Simulation summary

low-density amorphous InGaZnO4 (5.24 g/cm³), In atom (bonded to 5 O; 2.68 Å from the defect) at interstitial H (charge -1; as H on metal; nearest metals Ga at 1.6 Å, In at 2.7 Å, Ga at 2.7 Å, Ga at 2.9 Å and Zn at 2.9 Å) by r²SCAN (remark: not checked against measurements; a learned potential made the glass; usually not the lowest form at this charge; without the cell's charged background, about 0.2 eV higher per unit of positive charge; with the core hole its sign may differ) → initial-state In 1s core-level shift (CLS) from the mean In binding energy in the defect-free film 0.27 eV, initial-state contribution to the In 1s binding energy shift, referenced to the same atom with no defect present -0.10 eV